At the hybrid DFT (HSE06) level, FeMnBiSrO₆ (R3, No. 146) shows a largest unsigned sphere-projected magnetic moment among iron sites of 3.98 μB and a largest unsigned sphere-projected magnetic moment among manganese sites of 2.75 μB.